Simulation summary

When Er2CdGe2 (space group P4/mbm) is calculated with r2SCAN (remark: 4f moments left out), the net magnetic moment μ is 0.00 μB/atom. We ran PBE on Ge (space group Fmmm) and found that its theoretical band-gap energy is 0.00 eV.